Simulation summary

Calculations on the tetragonal Ni3P(110)/tetragonal LaOCl(001) contact with r²SCAN+rVV10 with HSE06 band edges (remark: this method failed a lab check: a barrier's change between two metals on one substrate) yield an electron barrier of 1.71 eV and a hole barrier of 3.89 eV.
Calculations on the tetragonal NbPd3(112)/orthorhombic GdAlO3(001) contact with r²SCAN+rVV10 with HSE06 band edges (remark: this method failed a lab check: a barrier's change between two metals on one substrate; 4f levels left out) yield an electron barrier of 2.81 eV and a hole barrier of 4.03 eV.
With r²SCAN+rVV10 with HSE06 band edges, we obtain for Co(0001) on top of CaF2(111) an electron barrier of 3.74 eV.
With r²SCAN with HSE06 band edges, we obtain for Na on In2AsP(110) (remark: this method failed a lab check: a barrier's change between two contacts on one III–V crystal; this method failed a lab check: a barrier's change between two nitrides or other such compounds on Si or Ge) an electron barrier of -0.27 eV and a hole barrier of 1.02 eV.
With r²SCAN with HSE06 band edges, we obtain for MgGa2 on a 6H-SiC(0001) substrate (remark: this method failed its lab check) an electron barrier of 1.14 eV and a hole barrier of 1.76 eV.
With r²SCAN with HSE06 band edges, we obtain for MgGa2 on AlN(0001) (remark: this method failed its lab check) an electron barrier of 2.45 eV and a hole barrier of 3.16 eV.
With r²SCAN with HSE06 band edges, we obtain for Ni2In on an InGaAs2(001) substrate (remark: this method failed its lab check) an electron barrier of -0.02 eV and a hole barrier of 0.54 eV.
Calculations on the cubic TiN(100)/B1 NaH(100) contact with r²SCAN+rVV10 with HSE06 band edges (remark: this method failed a lab check: a barrier's change between two metals on one substrate) yield an electron barrier of 1.28 eV and a hole barrier of 3.62 eV.
Calculations on Fe3Pt on a GaN(000-1) substrate with r²SCAN with HSE06 band edges (remark: this method failed its lab check) yield an electron barrier of 1.61 eV and a hole barrier of 1.55 eV.
Calculations on TiGe2 on a Ga2AsP(001) substrate with r²SCAN with HSE06 band edges (remark: this method failed a lab check: a barrier's change between two contacts on one III–V crystal; this method failed a lab check: a barrier's change between two nitrides or other such compounds on Si or Ge) yield an electron barrier of 0.83 eV and a hole barrier of 0.98 eV.
With r²SCAN+rVV10 with HSE06 band edges, we obtain for the cubic TaIr3(100)/cubic NaCl(100) contact (remark: this method failed a lab check: a barrier's change between two metals on one substrate) an electron barrier of 2.04 eV and a hole barrier of 4.65 eV.
With r²SCAN+rVV10 with HSE06 band edges, we obtain for Pm-3m ScPd3(100) on Pa-3 RuS2(100) (remark: this method failed a lab check: a barrier's change between two metals on one substrate) an electron barrier of 0.17 eV and a hole barrier of 1.58 eV.